unsupported (001) nanosheet comprising 6 cationic layers of m-HfO$_{2}$ (P21/c), 2×1 cell, bare, doped with 1 N for O and 1 F for O per 53 Å² cell, dopants in the second cation layer | one-shot HSE06 on r²SCAN+rVV10 orbitals and geometries (remark: the same calculation in r2SCAN+rVV10 missed its lab check) | seg. energy w.r.t. film centre (negative = favourable) -0.036 eV per N
freestanding (111)-oriented Hf$_{0.5}$Zr$_{0.5}$O$_{2}$ thin film 6 cation layers thick, cut from the ferroelectric orthorhombic Pca2_1 phase, polar axis c, Hf and Zr in alternate planes, with 1 × (OH⁻ added on the positive face and H⁺ added on the negative face), doped with 2 N for O and 1 O vacancy per 45 Å² cell, dopants in the outermost cation layer at the polarization's positive face | PBEsol on r²SCAN+rVV10 geometries (remark: the same calculation in r2SCAN+rVV10 missed its lab check; includes a lasting rearrangement of the host) | seg. energy w.r.t. film centre (negative = favourable) -0.898 eV per N